H interstitial near the Si(110) interface with SiO₂, 0.3 Å into the Si from interface 1, bonded to 1 Si at charge +1, bonded to 1 Si at charge -1 by DFT-HSE06 (remark: one site in one model) → net magnetic moment (spin only) in charge state +1 0.00 μB, distance from the H atom to its nearest bonded neighbor, Si, in the +1 charge state 1.479 Å, IAO partial charge on H (charge state +1) -0.08 e
zincblende SiGe (F-43m), (P_Si–V_Si) defect complex, atomically ordered alloy, net magnetization 1 μB/cell (q = 0), 2 μB/cell (q = -1) by DD-r2SCAN (remark: the spin is unsure; the same atoms are lower as another defect; other motions may carry the capture; such barriers missed their lab check, and real ones can be far lower) → activation barrier for capture of an electron at charge 0, Marcus model 0.54 eV
clean (001) surface of GaAs in the β2(2×4) structure, reaction CCl4(g) → CCl3* + Cl* (dissociative adsorption; CCl3 goes to the As atom and Cl to the Ga atom) at a threefold atom at the trench's edge and the dimer atom that it bears (bare Ga and bare As), A = 2.55 nm² per surface cell by r2SCAN+rVV10 (remark: a carrier lies partly on the slab's underside) → C-As internuclear distance across the new bond in the optimized product structure 2.01 Å, Cl-Ga internuclear distance across the new bond in the optimized product structure 2.17 Å
hydroxylated (0001) slab of hexagonal La₂O₃ (OH coverage: 10.0 nm⁻²), N atom (in C6H18N3Ti; bonded to 2 C and Ti; accepting an H bond from O; one of 3 alike) of the adsorbed product of the step O-H* + Ti(NMe2)4 → O-Ti(NMe2)3* + HNMe2, adsorbed at a surface density of 0.83 × 10¹⁴ per cm² by HSE06 ΔSCF on r2SCAN+rVV10 geometries (remark: not checked against measurements; one of several forms of this termination; the surface is metastable, as it has a lower form; the product may have lower forms; a little less sure, as it converged slowly) → shift in nitrogen 1s binding energy from that of nitrogen bonded to 2 C and Ti in gaseous tetrakis(dimethylamino)titanium -1.58 eV